Q: What does RPBE//rev-vdW-DF2 give for the reaction AlHCl* → AlCl* + H* on Ru(0001) (remark: this method puts whole depositions too far uphill)?
A: The reaction energy at infinite separation of the adsorbed species is -0.05 eV.

Task: estimate the ωB97X-D3(BJ) result for the gas-phase reaction Ru(dmpd)2 + Si(OH)4 → Ru(OSi(OH)3)(dmpd) + Hdmpd (second reactant: a molecular model of a silanol, in a model with no Si-H; surface modeled: silica; Hdmpd: 2,4-dimethyl-1,3-pentadiene, dmpd: 2,4-dimethylpentadienyl).
Answer: distance between the Ru and C atoms of the reacting bond in the first reactant 2.15 Å, Mayer bond order of the reacting Ru-C bond in the first reactant 2.79, Hirshfeld charge q_Ru in reactant 1 0.38 e, length of the reacting H–O bond in the second reactant 0.96 Å and H-O Mayer BO (reacting bond, reactant 2) 0.94

Q: What does rev-vdW-DF2//r2SCAN+rVV10 give for ClF3 adsorbed on the fluorinated wurtzite ZnO(10-10) surface with a surface F density of 11.9 nm⁻² (associative (non-dissociative) adsorption at 0.75 nm⁻²) (remark: not checked against measurements; the surface is metastable, as it has a lower form; at best metastable, as a reacted form is lower in r2SCAN+rVV10)?
A: The adsorption energy (negative if bound) is -0.57 eV.

Task: estimate the r2SCAN+rVV10//rev-vdW-DF2 result for the reaction CoI2* → CoI* + I* on Al/Co-terminated CoAl(110) (remark: the same calculation in rev-vdW-DF2 missed its lab check; the energy of spin polarization is rev-vdW-DF2's; may be too high, as its change with spin is borrowed; the slab's lower magnetic state isn't used).
Answer: activation barrier relative to the adsorbed reactant 0.47 eV